First-principles data

Q: What does r2SCAN on HSE06 geometries give for a complex of a F dopant on an O site and a F dopant on an O site in orthorhombic HfO2 (Pca21, no. 29) (charge +1, spin 1/2, on the O site with 3 Hf at a mean 2.10 Å and the O site with 3 Hf at a mean 2.10 Å, about C1 symmetry, nucleus: Hf with 7 O at 2.05 to 2.23 Å, 3.34 Å from the atom with the most spin) (remark: this charge is never the stable one; the electron may be partly the host's own)?
A: The Voronoi spin population of the atom is 0.020 electrons.